formula & space group & system & method & remark & E_form [eV] \\
\hline
Sc6IrO12 & R-3 & neutral Ir interstitial, 38-atom cell, from the pure elements & TM & doubtful: it includes the strain energy of another functional's geometry & 2.03 \\